gaseous IrH(PF3), name: hydrido(trifluorophosphine)iridium | ωB97X-D3(BJ) | Ir Hirshfeld charge: -0.03 e | H Hirshfeld charge: -0.02 e | Hirshfeld charge of the trifluorophosphine ligand: 0.05 e
gaseous IrCp(CO)(OH2)⁻, doublet, in loosely held pieces, anion of: aqua(carbonyl)(cyclopentadienyl)iridium | ωB97X-D3(BJ) | Ir Hirshfeld charge: -0.11 e | Hirshfeld spin on Ir: 0.70
gaseous IrO2Br2, name: dibromodioxoiridium | ωB97X-D3(BJ) | Ir Hirshfeld charge: 0.55 e | Hirshfeld (stockholder) charge of each O atom: -0.22 e | Hirshfeld (stockholder) charge of each Br atom: -0.06 e | Hirshfeld spin on Ir: 0.37 | Hirshfeld spin on each O: 0.36 | Hirshfeld spin on each Br: -0.05
gaseous Ir(acac)(C2H4), name: (acetylacetonato)(ethylene)iridium | ωB97X-D3(BJ) | Ir Hirshfeld charge: 0.18 e | Hirshfeld charge on the 2,4-pentanedionato ligand: -0.07 e | Hirshfeld charge of the ethene ligand: -0.11 e